DFT results

Task: estimate the HSE12 result for MgIn3 (Fmmm).
Answer: calculated band gap 0.0 eV

Q: What does PET-OMAD-S (machine-learned potential) give for Ga3BP3Sb (P3m1)?
A: The lowest zone-centre optic mode frequency (negative when imaginary) is 38.87 cm-1.

Q: What does OFR2 give for GaTlK2Se6 (Cm)?
A: The average volume per atom is 28 Å3/atom.

Q: What does N12 give for AuAg (Pmma)?
A: The average volume per atom is 17 Å3/atom.

Task: estimate the r²SCAN result for NiNbSi (P-62m).
Answer: calculated band gap 0.0 eV

Q: What does HSE give for InTiPt6 (P4/mmm)?
A: The average volume per atom is 15 Å3/atom.

Task: estimate the MS2 result for Mo7Ta (I4/mmm).
Answer: average DOS within approximately ±0.2 eV of the Fermi level 0.533 states/eV per atom

Q: What does HSE give for Ti2VSiC4 (P3m1) (using the TaTi2SiC4 cell parameters) (remark: without LO-TO splitting)?
A: The highest optical phonon frequency at Γ is 737 cm-1.

Q: What does AM05 give for V2TiC2 (R-3m)?
A: The formation energy is -0.7 eV atom⁻¹.

Task: estimate the GGA-PBEsol result for InGaAsSb (Pmm2) (remark: without LO-TO splitting).
Answer: highest optical phonon frequency at Γ 221 cm-1

Task: estimate the GGA-PBEsol result for wurtzite-stannite Cu2MgSiS4 (+0.5% (001) biaxial strain).
Answer: lowest zone-centre optic mode frequency (negative when imaginary) 58.25 cm-1, average electronic part of the relative permittivity 6.887 and direction-averaged n(0) 2.624

Task: estimate the r²SCAN result for Si7Ge9 (P3m1) (under uniaxial strain of +2.4% in the [0001] direction, other dimensions fixed) (remark: without LO-TO splitting).
Answer: highest optical phonon frequency at Γ 477 cm-1

Q: What does GGA-PBEsol give for NaCsS (R-3m)?
A: The lowest zone-centre optic mode frequency (negative when imaginary) is 46.93 cm-1.

Task: estimate the PET-OMat-S (machine-learned potential) result for MnKSe2 (I-4m2) (using the KMnTe2 cell parameters).
Answer: lowest zone-centre optic mode frequency (negative when imaginary) 29.69 cm-1

Q: What does vdW-DF3-opt2 give for SnCaTe2 (P4/mmm)?
A: The electron effective mass is 0.09 mₑ.

Q: What does MACE-MPA-0+D3(BJ) (machine-learned potential) give for Rb2TaNbO6 (Amm2) (remark: without LO-TO splitting)?
A: The highest optical phonon frequency at Γ is 807 cm-1.

Q: What does GGA-PBEsol give for AgAuNi2 (Fm-3m)?
A: The elastic modulus C12 is 172.3 GPa, the elastic modulus C44 is 110.0 GPa, the maximum atom-resolved spin moment is 0.206 Bohr magnetons and the ν_VRH is 0.387.

Task: estimate the SOGGA11 result for Pb6SnS7 (R-3m) (remark: doubtful: it includes the strain energy of another functional's geometry).
Answer: formation energy -0.4 eV atom⁻¹

Task: estimate the r²SCAN result for Cu4K4SeS3 (Imm2) (-1.2% (010) biaxial strain).
Answer: lowest zone-centre optic mode frequency (negative when imaginary) 60.50 cm-1

Q: What does r²SCAN give for Hf2ZrCN2 (Imm2)?
A: The average DOS within approximately ±0.2 eV of the Fermi level is 0.252 states/eV per atom, the orientationally averaged unscreened plasma frequency is 6.997 eV and the direction-averaged resistivity scaling figure of merit (ρ0λ) is 9.771 10⁻¹⁶ Ω m².

Task: estimate the GGA-PBEsol result for SnCSi (P-3m1).
Answer: formation energy 0.5 eV atom⁻¹

Q: What does GGA-PBEsol give for Mg2SiGeSe6 (R3)?
A: The calculated band gap is 0.3 eV.

Q: What does OFR2 give for BiTi2Hf2Sb (I4mm)?
A: The average DOS within approximately ±0.4 eV of the Fermi level is 0.694 states/eV per atom.

Task: estimate the r²SCAN result for ZnRhMg (Imma).
Answer: electron-phonon coupling parameter 0.277 and average distance an electron travels between collisions at 300 K 13.43 nm

Q: What does PET-OMat-S (machine-learned potential) give for AlB3As4 (Cm)?
A: The formation energy is 0.0 eV atom⁻¹.

Task: estimate the HSE result for Ta2BaKO6 (Fm-3m).
Answer: formation energy -2.9 eV atom⁻¹

Task: estimate the GGA-PBEsol result for Pt2Ti (Immm).
Answer: polycrystalline transverse sound velocity 2.403 km/s and Debye temperature (elastic) 325.6 K

Q: What does SevenNet-l3i5 (machine-learned potential) give for Bi2CoO6 (P-31m) (+0.8% axial strain in the [0001] direction)?
A: The strain energy is 0.198 meV per atom and the uniaxial stress σ (positive in tension) is 0.587 GPa.

Q: What does PET-MAD-S 1.6+D3(BJ) (machine-learned potential) give for Al4InP4As (R3m)?
A: The elastic modulus C44 is 36.51 GPa, the ν_VRH is 0.269, the hardness (Vickers, empirical estimate) is 6.253 GPa, the vL (polycrystal) is 6.372 km/s, the polycrystalline transverse sound velocity is 3.581 km/s and the Debye temperature (elastic) is 425.5 K.

Q: What does HSE give for chalcopyrite zinc tin antimonide?
A: The calculated Eg^dir is 0.499 eV.
As measured, it has a band gap of 0.4 eV (chalcopyrite, 298 K).

Task: estimate the r²SCAN result for Ag3CrSe4 (P-43m).
Answer: formation energy -0.2 eV atom⁻¹

Task: estimate the r²SCAN result for AgLa2Y (I-4m2) (remark: without LO-TO splitting).
Answer: highest optical phonon frequency at Γ 114 cm-1